DFT results

Task: estimate the DD-r²SCAN result for Pt in an interstitial position in sapphire (Al2O3) (net spin moment: 0 μB for charge +4, 1 μB for charge +3) (remark: the same atoms are lower as another defect; an unsure charge correction; such barriers missed their lab check, and real ones can be far lower).
Answer: classical hole capture barrier at charge +3 from the configuration coordinate diagram 0.25 eV and ΔEb for h⁺ capture (Marcus), initial charge state +3 0.19 eV

Task: estimate the HSE06 result for S substituting for O adjacent to H in an interstitial position in m-HfO2 (O site with Hf coordination number 3 and average bond distance 2.08 Å, supercell moment 0 μB for charge +3, 1 μB for charge +2) (remark: it has rearranged away from the named sites; one charge is never the lowest (negative U); the host also self-traps holes; such barriers missed their lab check, and real ones can be far lower).
Answer: classical hole capture barrier at charge +2 from the configuration coordinate diagram 0.00 eV and ΔEb for h⁺ capture (Marcus), initial charge state +2 0.00 eV

Task: estimate the r²SCAN result for substitutional Zn adjacent to Cu in an interstitial position in diamond cubic Si in Fd-3m (net spin moment: 1 μB for charge 0, 0 μB for charge -1) (remark: from an extrapolated curve; such barriers missed their lab check, and real ones can be far lower).
Answer: classical e⁻ capture barrier (CCD curve crossing, q_initial = 0) 0.74 eV

Task: estimate the HISS result for S substituting for O in HfZrO4 in Pc (at an O site coordinated by 2 Hf and 2 Zr (mean distance 2.19 Å), magnetic moment 0 μB in charge state +4 and 1 μB in charge state +3, metastable configuration in charge state +3) (remark: it has rearranged away from the named sites; one charge is never the lowest (negative U); the carrier changes its orbital on the way; one vibration describes it poorly; an unsure charge correction; the host also self-traps holes; such barriers missed their lab check, and real ones can be far lower).
Answer: classical hole capture barrier at charge +3 from the configuration coordinate diagram 0.02 eV and ΔEb for h⁺ capture (Marcus), initial charge state +3 0.07 eV